First-principles data

compound; symmetry; system; functional; remark; result
NiZnAl4; Fddd; Fe substituting for Al, 1 in 16; r²SCAN; -; "density of states within about 0.4 eV of the Fermi level 0.340 states/eV per atom; spin polarisation near the Fermi level -7.64 %; net spin moment of the cell 3.022 μB; largest spin moment on one atom 3.109 μB"
Sc₃Zr₂Co₂; -; (001) slab, ≈15-Å-thick layer with the outermost Sc substituted by Lu, indices in the ordered crystal's lattice basis; LDA+SOC; -; work function 2.92 eV
Ba₂Pt₃AgSn₄; P4̄m2, no. 115; neutral platinum vacancy (V_Pt) (5-fold site), 30-atom simulation cell, with respect to the elemental phases; HSE; doubtful: it includes the strain energy of another functional's geometry; formation energy 2.34 eV
TiRh₃; -; (111) slab, thickness ~13 Å, Zn replacing the outermost Rh atoms; GGA-PBEsol; -; work function 4.70 eV
TiRhCoZn; F4̄3m, no. 216; -; PET-OMat-S (machine-learned potential); -; bulk modulus 182 GPa
PdAu₃In₃Sn₃; P3m1, no. 156; neutral gold vacancy (V_Au) (next to 1 Au, 1 In and 6 Sn), simulation box of 30 atoms; r2SCAN+rVV10; -; density of states within about 0.4 eV of the Fermi level 0.335 states/eV per atom
Au5Zn4Ge; P4/mmm; (110) surface, 9.1 Å film; GGA-PBEsol; -; "mean distance to the nearest neighbour 2.678 Å; distance between the film's outermost nuclei 7.157 Å; shortest distance between two atoms 2.613 Å"
MnRuCoSi; F-43m; -; MACE-MPA-0 (machine-learned potential); -; bulk modulus 211 GPa